First-principles data

1. orthorhombic Sr4Ni3Sb [Pmm2]: MACE-MPA-0 (machine-learned potential) bulk modulus K 31 GPa
2. tetragonal Ta6Mo [I4/mmm], P = 1.5 GPa: LDA (VWN) density of electronic states g(E) within roughly 0.2 eV on either side of the Fermi level 1.198 states/eV per atom
3. hexagonal Te2Se [P63mc], uniaxial [0001] strain of +1.5%: r2SCAN+D3(BJ) (remark: doubtful) hole effective mass (harmonic mean over directions) 0.317 m0
4. L12 Pt3Al, biaxially strained by -0.8% in the (110) plane: r2SCAN V/N 14.6 Å³/atom